Computed values

Neutral V_As (next to 3 Mo) in ordered W0.5Mo0.5AsBr [P3m1, no. 156] (24 atoms per supercell, pure elements as reference) was studied in r2SCAN+D3(BJ), where its defect formation energy equals 2.72 eV.
Within LDA, HfZrCGe [P-6m2, no. 187] is found to have a density of states within about 0.4 eV of the Fermi level of 0.369 states/eV per atom.